Calculated properties

* InIr2Ca2(100) surface (P4/mbm), slab thickness = 6.9 Å: r2SCAN specific surface energy 1.14 J/m2
* PtNaRbF6 (P312), neutral v_F, 27-atom supercell, referenced to the pure elements: SevenNet-0 (machine-learned potential) formation energy 2.48 eV
* AlNaP2Se6, neutral v_Al in a sheet, 40-atom supercell, referenced to the pure elements: HSE06 (remark: doubtful: it includes the strain energy of another functional's geometry) formation energy 5.81 eV
* D03 triiron aluminide, Cu_Fe (next to 8 Fe), 1 of 24 replaced: r2SCAN lattice constant a 5.788 Å, average distance from the dopant site to its 8 nearest neighbors 2.482 Å, lattice volume change on a per-atom basis 0.108 %
* BaPbF6 (barium hexafluoroplumbate) (R-3m), neutral v_F, 24-atom supercell, referenced to the pure elements: r²SCAN+rVV10 formation energy 3.27 eV
* TiV3Mo4Pd4 (I4mm): LDA average DOS within approximately ±0.4 eV of the Fermi level 0.856 states/eV per atom
* Ag3NO3Se (R3c), Sb_Se, 1 of 4 replaced: r2SCAN lattice constant a 8.496 Å, cell length c 11.52 Å, average distance from the dopant site to its 4 nearest neighbors 1.918 Å, lattice volume change on a per-atom basis 0.528 %
* CoCr4InSe8 (F-43m), neutral Cu_i, calculated in a cell of 28 atoms: HSE06 average DOS within approximately ±0.4 eV of the Fermi level 0.160 states/eV per atom, degree of spin polarisation around EF 86.18 %, net μ_spin per cell 20.84 μ_B, maximum spin magnetic moment on a single atom 3.407 μ_B
* HfSrSb2(11-20) surface (R-3m), slab thickness = 8.4 Å: PBEsol specific surface energy 0.83 J/m2
* Cr4ZnC2P (P-6m2), (11-20) surface, 5.7 Å film: PBEsol+DMFT largest persistent d-electron local moment in the paramagnet 2.840 μ_B, instantaneous d-shell moment (maximum over sites) 3.220 μ_B
* PbK2SeTe (P21/m), neutral Te_Se, 40-atom supercell, referenced to the pure elements: optB86b-vdW (remark: doubtful: it includes the strain energy of another functional's geometry) formation energy 0.48 eV
* Sr2Mg6Zn3 (P31m), neutral Mg vacancy (8-fold site), 33-atom cell: HSE06 average DOS within approximately ±0.4 eV of the Fermi level 0.525 states/eV per atom